1. SrSbO2Cl [P21/m], (010) surface, 12.5 Å film: WC IP 5.1 eV
2. CdHg4Se4Te (100) surface [#119], t_film = 4.4 Å: GGA-PBEsol IP 5.1 eV
3. GaP (001) surface [#136], t_film = 5.8 Å: GGA-PBEsol IP 5.3 eV; vs expt.: GaP (F-43m): ionisation energy = 6 eV (approximate)
4. MgS2 (001) surface [#205], t_film = 12.1 Å: GGA-PBEsol IP 5.6 eV